Calculated properties

At the r2SCAN level, Ca2OP2Sr2 [No. 139] shows a shear modulus of 45.6 GPa, a modulus of elasticity in tension of 110 GPa, a Poisson's coefficient ν of 0.20, a crystal density of 3.37 g/cm³, a bulk modulus −V(∂P/∂V) of 61.2 GPa and an A^U of 0.10.